Computed values

r2SCAN+rVV10 run on α-cristobalite SiO2 (101) with silanol number αOH = 4.9 nm⁻² (single silanols), surface O atom (bonded to Si, and to Si of the adsorbate; 0.3 Å below the adsorbate-free surface's top heavy atom) beside the adsorbed product of the step O-SiMe(OMe)2* + O3 → O-Si(OMe)2(OOOMe)* (earlier: SiMe(OMe)3 binds at O-H and loses OMe as MeOH), surface coverage 0.61 nm⁻² (remark: the product may have lower forms) finished: interatomic distance between bonded O and Si atoms = 1.62 Å, length of the O-Si bond to the adsorbed species = 1.60 Å
r2SCAN+rVV10 run on aminated m-HfO2(001) surface with bridging NH2 and bridging OH coverages of 3.8 and 3.8 nm⁻², respectively, C atom (bonded to H and 2 O) of intact adsorbed HCOOH, surface coverage 0.95 nm⁻² (remark: the surface is metastable, as it has a lower form; at best metastable, as a reacted form is lower) finished: interatomic distance between bonded C and H atoms = 1.09 Å, smallest bonded C–O distance = 1.22 Å, longest C–O bond length = 1.30 Å, height above the topmost non-hydrogen atom of the adsorbate-free surface = 1.8 Å